Calculated properties

Formula; Space group; Theory; Density of states within about 0.2 eV of the Fermi level [states/eV per atom]
Cd3S2Te; Immm; TPSS; 0.119